Simulation summary

Calculations on a (0001)-oriented surface of antimony triselenide (R-3c) (outermost layer Sb, subsurface 3 Se) with r2SCAN+rVV10 yield a mean in-plane tensile surface stress of 0.1 N/m.
With r2SCAN, we obtain for the (10-1) surface of Y6PtS5 (C2/m) (ending in Y6PtS5 over Y6PtS5) a mean in-plane tensile surface stress of 1.7 N/m.
Calculations on the (100) surface of YSi (Pnma) (ending in Y over Si) with r2SCAN yield a mean in-plane tensile surface stress of 1.0 N/m.
With r2SCAN, we obtain for the (10-10) surface of D019 Co3Pt (P63/mmc) (ending in Pt over Co) a mean in-plane tensile surface stress of 2.4 N/m.
With r2SCAN, we obtain for a (1-11)-oriented surface of copper ruthenium fluoride CuRuF6 (P-1) (outermost layer half a plane of F, subsurface 2 F and CuRu) a mean in-plane tensile surface stress of 1.4 N/m.
Calculations on a (100)-oriented surface of cesium cadmium chloride Cs3CdCl5 (I4/mcm) (outermost layer Cs (out of CsCl2), subsurface 2 Cl (out of CsCl2) and CsCdCl) with r2SCAN+rVV10 yield a mean in-plane tensile surface stress of 0.1 N/m.
Calculations on a (001)-oriented surface of zirconium nickel germanide ZrNiGe (Pnma) (outermost layer Ni, subsurface Ge) with r2SCAN yield a mean in-plane tensile surface stress of 1.5 N/m.
Calculations on a (10-14)-oriented surface of tantalum niobium carbide TaNbC2 (R-3m) (outermost layer TaNbC2, subsurface TaNbC2) with r2SCAN yield a mean in-plane tensile surface stress of 3.1 N/m.